At the r2SCAN level, the (10-11) surface of GdHf2N3 in P-3m1 shows a vacuum work function of 2.61 eV. At the r2SCAN level, the (112) surface of Sc3Pt7Si4 in C2/m shows a vacuum work function of 4.53 eV.